At the PBEsol level, NaLi2BiCl6 (R3, #146) shows a hole eff. mass (directional harmonic avg.) of 2.093 m₀, an isotropic shear modulus μ (Hill approximation) of 10.24 GPa, a Hill Young's modulus EH of 26.79 GPa, a C11 of 39.54 GPa and a C12 of 19.48 GPa.

According to HSE06, Sn2Si3C3 (Pm, #6) has a theoretical bandgap energy of 0.00 eV.

According to r2SCAN+rVV10, SiCO2Cl (C2/m, #12) has a heat of formation of -1.05 eV atom⁻¹.

At the r2SCAN+rVV10 level, Zr2VFe3 (R-3m) (at 4 GPa) (remark: doubtful) shows a net magnetic moment μ of 0.62 Bohr magnetons per atom.

According to TM, cubic dicalcium stannide (under uniaxial strain of +2% in the [001] direction, other dimensions fixed) has an energy relative to the unstrained structure of 2.498 meV atom⁻¹ and a σ (uniaxial, tension positive) of 1.388 GPa.

At the GAM level, Co2TiAl (P4/mmm, #123) (remark: without LO-TO splitting) shows a highest-frequency Γ mode without LO–TO splitting of 372 cm-1.

At the HSE06 level, CsAuHgTe2 (Cmme, #67) shows an a of 7.341 Å, a lattice constant b of 14.74 Å, a c lattice constant of 7.198 Å, a density of 6.700 g/cm^3 and a mean nearest-neighbour (NN) spacing of 2.936 Å.

According to MN15, GeSe2 (I-42d) has a theoretical bandgap energy of 4.13 eV. When GeSe2 (amorphous) is measured, the optical gap is 2.2 eV (optical absorption).

At the M06 level, CdZn2S2Se (Cmc21, #36) shows a theoretical minimum direct band gap of 3.170 eV.

According to r2SCAN+D4, La2Ag (I4/mmm) has a cell volume per atom of 30.0 Å3/atom.

At the LDA level, SrMgPtSi2 (F222, #22) shows a theoretical bandgap energy of 0.00 eV.

At the PBEsol level, Nb10CoRh (C2/m) (-3% biaxial strain in the (100) plane) shows an electronic density of states near the Fermi level (within about 0.4 eV) of 0.871 states/eV per atom, an energy relative to the unstrained structure of 26.56 meV atom⁻¹ and an average in-plane stress (tensile positive) of -8.498 GPa.

At the LDA level, MgAgF4 (P21/c, #14) shows an electronic density of states near the Fermi level (within about 0.4 eV) of 0.350 states/eV per atom.

According to rev-vdW-DF2, Sr4PbTe5 (I4/m, #87) has a heat of formation of -1.54 eV atom⁻¹.

According to LDA, Zr3Se2 (I4/mmm) has a minimum optical phonon frequency ω_min at the Γ point (imaginary modes negative) of 84.39 cm-1.

According to PBEsol, Ru10SiGe (C2/m, #12) has a polycrystalline transverse sound velocity of 2.762 km/s and a θD from the mean sound velocity of 389.6 K.